compound & symmetry & case & method & remark & net spin moment of the cell [μB] & largest spin moment on one atom [μB] \\
\hline
V2Pt2SSe7 & Pm & neutral Se vacancy (site 1 of 7), 24-atom cell & HSE06+D3(BJ) & - & 3.997 & 1.498 \\
cubic SrY2O4 & #227 & substitutional calcium on the yttrium site (CaY), 1 in 8 & r²SCAN+D3(BJ) & - & 0.989 & 0.120 \\
trigonal CaZrTeO6 & #149 & substitutional nitrogen on the oxygen site (NO), 1 in 18 & AM05 & - & 1 & 0.556 \\
rhombohedral Lu2C3N6 & #167 & substitutional calcium on the lutetium site (CaLu), 1 in 8 & DFT (PBEsol) & - & 0.998 & 0.038 \\
hexagonal Cd3SeTe2 & #186 & substitutional antimony on the tellurium site (SbTe) (site 2 of 2), 1 in 12 & TASK & doubtful: the moment doesn't fit the electron count, so bands are partly filled on this k-mesh & 0.552 & 0.117 \\
trigonal BaCuO6I & #149 & neutral copper vacancy (VCu), 54-atom cell & DFT (PBEsol) & - & 7 & 0.875 \\
monoclinic CdZn5SSe5 & #8 & neutral zinc vacancy (VZn) (site 5 of 5), 36-atom cell & DFT (PBEsol) & doubtful & 0.224 & 0.033 \\
orthorhombic Rb2Cu2TiTe4 & #21 & substitutional antimony on the tellurium site (SbTe), 1 in 16 & DFT (PBEsol) & doubtful: the moment doesn't fit the electron count, so bands are partly filled on this k-mesh & 0.771 & 0.129 \\
wurtzite ZnSe & P63mc & Mn substituting for Zn, 1 in 18 & r²SCAN+rVV10 & - & 5 & 4.395 \\
orthorhombic In2MnTeO8 & #65 & substitutional thallium on the indium site (TlIn), 12.5% Tl & r2SCAN meta-GGA & - & 12 & 2.654 \\
BaAl2Ti2O8 & P-3 & Ge substituting for Al, 1 in 4 & DFT (PBEsol) & - & 1 & 0.243 \\
monoclinic Ti3Si5C8 & #6 & substitutional nitrogen on the carbon site (NC) (site 3 of 8), 1 in 16 & r²SCAN+rVV10 & - & 1 & 0.109 \\